Simulation summary

| Compound | Symmetry | System | Functional | Result |
|---|---|---|---|---|
| CsNa2PO4 | I-42m | - | r²SCAN | volume per atom 16 Å3/atom |
| Ni2GeSi | Pmc21 | - | revTPSS | electronic density of states near the Fermi level (within about 0.2 eV) 0.293 states/eV per atom |
| Zr2Nb2FeCo | P4212 | - | MS1 | heat of formation -0.1 eV per atom |
| CsO2Cl | Cmcm | +1.5% biaxial strain in the (100) plane | PBEsol | m_e* 0.83 m₀ |
| Cu2ZnGeS3Te | Aem2 | - | r²SCAN | mass per unit volume 4.954 g/cm3; average nearest-neighbour interatomic distance 2.316 angstrom; a-axis length 7.796 angstrom; lattice parameter b 7.686 angstrom; cell parameter along the c axis 10.94 angstrom |
| Ru4ZnGa5 | P4/mmm | - | PET-MAD-S 1.6 (machine-learned potential) | lowest optical phonon frequency at Γ (imaginary shown as negative) 53.05 cm-1 |
| Pb4CdS2Se3 | R3m | at 8 GPa | PBEsol | a-axis length 4.052 angstrom; cell parameter along the c axis 49.33 angstrom; mass per unit volume 8.821 g/cm3; average nearest-neighbour interatomic distance 2.827 angstrom; minimum first-shell coordination distance d_min of Pb 2.838 angstrom; distance from Pb to its farthest first-shell neighbor 2.934 angstrom |
| CsBe4As3 | P4/mmm | - | LDA | stiffness matrix element C33 83.48 GPa; stiffness matrix element C44 39.01 GPa; Poisson's ratio (Hill) 0.207; longitudinal sound velocity v_l (polycrystalline) 4.814 km/s; polycrystalline shear wave velocity 2.927 km/s; Debye temperature Θ_D from the average sound velocity 369.2 K |
| CoNi3Ag2 | P3m1 | - | MACE-MPA-0 (machine-learned potential) | stiffness matrix element C44 30.98 GPa; Poisson's ratio (Hill) 0.350; longitudinal sound velocity v_l (polycrystalline) 4.727 km/s; polycrystalline shear wave velocity 2.269 km/s; Debye temperature Θ_D from the average sound velocity 319.7 K |
| Sn2PtSe6 | P-3m1 | on the lattice of Sn2PtS6 | r2SCAN+rVV10 | stiffness matrix element C44 21.62 GPa; Poisson's ratio (Hill) 0.320 |
| MgAu8 | I4/mmm | - | MACE-MPA-0 (machine-learned potential) | volume per atom 18 Å3/atom |
| CoWP2 | P6_3/mmc | - | PBEsol | volume per atom 13 Å3/atom |
| Ni3CuIn2 | P3m1 | - | SevenNet-0 (machine-learned potential) | volume per atom 15 Å3/atom |
| Rb4ZrTiP4 | I222 | - | LDA | m_e* 1.35 m₀ |
| CH6N4O4 | P2_1/c | at 8 GPa | r2SCAN+D3(BJ) | theoretical lowest direct band-gap energy E_dir 2.011 eV |
| Nb2Fe3Co | P6_3/mmc | - | N12 | total magnetic moment per atom 0.4 μ_B/atom |